r2SCAN ΔSCF on r2SCAN+rVV10 geometries predicts that a Xe atom (no bond to the surface) of reacted XeF2 (split into Xe (with no bond to the surface) and 2 × F (on Hf)) on hydroxylated m-HfO$_{2}$(-111) with 2.3 terminal OH, 2.3 bridging OH and 2.3 H$_{2}$O per nm² (surface coverage 0.76 nm⁻²) (remark: not checked against measurements; other products may be lower) has a ΔE$_{B}$(Xe 3d5/2) relative to Xe bound to 2 F in XeF$_{2}$(g) of -4.03 eV, a Xe 3d5/2 initial-state shift vs. Xe bound to 2 F in XeF$_{2}$(g) of -2.95 eV and a final-state term of ΔBE(Xe 3d5/2) vs. gas-phase XeF$_{2}$ (reference Xe bonded to 2 F) of -1.08 eV. r2SCAN+rVV10 gives the reaction O-TaCl3(OH)* + H2O → O-TaCl2(OH)2* + HCl (co-reactant's ligand exchange; following O-H* + TaCl5 → O-TaCl4* + HCl and then O-TaCl4* + H2O → O-TaCl3(OH)* + HCl; the grafted Ta is bonded to one O and one OH of the surface) on α-cristobalite SiO$_{2}$(101) with a single-silanol density of 4.9 nm⁻² (1.63 nm² supercell) (remark: not checked against measurements) a reaction energy with reactants and products at infinite separation of 0.13 eV, a reaction energy from separated reactants to separated products at the most favorable site found of -0.17 eV, an energy of reaction with all products still adsorbed, relative to the isolated reactants of -0.41 eV and an energy of desorption of the volatile reaction product of 0.54 eV.